First-principles data

When a platinum-on-palladium substitution in CsCl-type PdAl (1 in 16) is calculated with GGA-PBEsol, the density of electronic states g(E) within roughly 0.4 eV on either side of the Fermi level is 0.337 states/eV per atom.